Simulation summary

According to HSE06, a neutral F vacancy in VAgF6 (R-3) (32-atom supercell) has a computed E_gap (HOMO-LUMO) of 1.704 eV, a net spin magnetic moment per cell of 1 Bohr magnetons and a maximum local spin moment of 0.808 Bohr magnetons. According to TASK, Nb on the Ti site in RuOsTiSi (F-43m) (x_Nb = 12.5%) has a computed E_gap (HOMO-LUMO) of 0.000 eV. At the AM05 level, a neutral Al vacancy (site 2 of 2) in GaAl3As4 (I-42m) (32-atom cell) shows a computed E_gap (HOMO-LUMO) of 0.000 eV. According to HSE06, Fe on the Mo site in α-MoO3 (x_Fe = 25%) has a computed E_gap (HOMO-LUMO) of 0.800 eV, a net spin magnetic moment per cell of 2 Bohr magnetons and a maximum local spin moment of 1.890 Bohr magnetons. At the HSE06 level, vanadium on the Ti site in TiHfN2O (I4mm) (on 1 of 5 sublattice sites) shows a computed E_gap (HOMO-LUMO) of 1.941 eV, a net spin magnetic moment per cell of 1 Bohr magnetons and a maximum local spin moment of 0.952 Bohr magnetons. According to PBEsol, a neutral Sr-on-Cs antisite (14-fold site) in Cs2Sr2AsSb (P4mm) (24-atom cell) has a computed E_gap (HOMO-LUMO) of 0.000 eV. According to LAK, VNbO4 (C2/c) has a computed E_gap (HOMO-LUMO) of 0.567 eV. According to HSE06, Se on the As site (site 2 of 2) in ordered NbAs0.25P0.75 (Pm) (on 1 of 4 sublattice sites) (remark: doubtful: the cell isn't fully relaxed) has a computed E_gap (HOMO-LUMO) of 0.000 eV. According to HSE06, Cu on the Si site in hexagonal WSi2 (on 1 of 18 sublattice sites) has a computed E_gap (HOMO-LUMO) of 0.000 eV. According to HSE06, Al substituting for Sn in Ag2ZnSnS2Te2 (Fmm2) (1 in 4) has a computed E_gap (HOMO-LUMO) of 0.000 eV. At the DD-r²SCANH level, Cd on the Al site (site 6 of 8) in ordered AlAs0.125Sb0.875 (P3m1) (on 1 of 32 sublattice sites) shows a computed E_gap (HOMO-LUMO) of 0.000 eV. At the LDA level, Hg2Cd3S3Se2 (C2) shows a computed E_gap (HOMO-LUMO) of 0.000 eV. At the N12-SX level, Cu on the Si site in hexagonal CrSi2 (on 1 of 18 sublattice sites) shows a computed E_gap (HOMO-LUMO) of 0.000 eV, a net spin magnetic moment per cell of 3 Bohr magnetons and a maximum local spin moment of 0.714 Bohr magnetons. According to B3LYP, N on the O site (site 1 of 3) in MnMg3O4 (Pmmm) (on 1 of 16 sublattice sites) has a computed E_gap (HOMO-LUMO) of 0.000 eV. At the DD-r²SCANH level, a neutral Sb-on-Al antisite (site 2 of 2) in ordered Ga0.25Al0.75Sb (Pmm2) (32-atom supercell) shows a computed E_gap (HOMO-LUMO) of 0.483 eV. According to HSE06, a neutral P vacancy (site 2 of 6) in GaAl6P6As (R3m) (42-atom cell) has a computed E_gap (HOMO-LUMO) of 0.000 eV.